DFT results

Q: What does PBEsol+DMFT give for Pb incorporated on the vanadium sublattice in Pd3V (Pm-3m, cubic) (substitution level 1/8) (remark: not the ground state)?
A: The largest long-lived d-shell local moment in the paramagnetic state is 2.020 Bohr magnetons and the maximum instantaneous local moment of a d shell is 2.580 Bohr magnetons.